According to PBEsol on HSE06 geometries, an aluminum–lanthanum defect pair (Al_Zr–La_Hf) in ordered Hf₀.₅Zr₀.₅O₂ (space group #7) (polar orthorhombic phase, Hf and Zr in alternate (001) planes, charge -1, spin 1/2, about C1 symmetry, nucleus: Hf with 7 O at 2.05 to 2.27 Å, 2.11 Å from the atom with the most spin) (remark: this charge is never the stable one) has a Voronoi spin population of the atom of -0.011 electrons.
According to DD-PBE0 on HSE06 geometries, an aluminum–silicon defect pair (Al_Si–Si_N) in beta-Si₃N₄ (space group #176) (charge +1, spin 1/2, on the N site with 3 Si at a mean 1.73 Å, about C1 symmetry, nucleus: Si with 3 N at 1.71 to 1.73 Å and 1 Si at 2.21 Å, 2.21 Å from the atom with the most spin) (remark: this charge is never the stable one; the isotropic part lacks core polarization) has a ²⁹Si Fermi contact term of -23.7 MHz and a silicon-29 dipolar hyperfine coupling constant (A∥ − A_iso)/2 of -4.57 MHz.
According to r2SCAN ΔSCF on HSE06 geometries, an O atom (bonded to 3 Al at 1.73 to 1.86 Å; 2.4 Å from the defect's centre; 2.7 Å into the amorphous Al2O3 from the interface) at an O vacancy (charge 0; 4.4 Å into the amorphous Al2O3 from the interface) in a stack of amorphous Al₂O₃ on the (2̄01) surface of β-Ga₂O₃ (remark: atoms' shifts narrowly missed their lab check; one small model of the interface; the glass has partly ordered; includes this model's interface dipole) has an O 1s core-level shift (CLS) relative to the mean line inside the defect-free β-Ga₂O₃ of 0.11 eV.
At the DFT-PBEsol level, Sc-doped antipolar orthorhombic Pbca ZrO₂ with 12.5% Sc on the cation sites and 3.12% charge-compensating O vacancies on the O sites (clamped to the polar phase's (111) plane at 0% biaxial strain, in its own lowest orientation, one quasi-random Zr28Sc4O62 cell) (remark: not checked against measurements; the polar phase is strongly distorted) shows an energy above the polar Pca2_1 film of -1.8 meV per formula unit.